Computed values

Formula	Symmetry	Theory	Optical dielectric constant (real part, 633 nm)	Optical dielectric constant (imaginary part, 633 nm)
Ti6NbRh5	#71	r2SCAN	-4.9	31
Zr2RhPd5	#55	r2SCAN	28	40
BaPtCuSb2	#129	r2SCAN	1.9	8.3
Rh2AgSi	#123	r2SCAN	-4.5	18